* Mo(110) on an In2O3(01−12) (corundum type) substrate: r2SCAN+rVV10 with HSE06 band edges (remark: the interface didn't stay intact) electron barrier -0.88 eV
* InTe(110) [Fm-3m]/Cu2GeSe3(010) [Cc] contact: r2SCAN+rVV10 with HSE06 band edges (remark: this method failed a lab check: a barrier's change between two metals on one substrate) electron barrier 0.06 eV, hole barrier 0.43 eV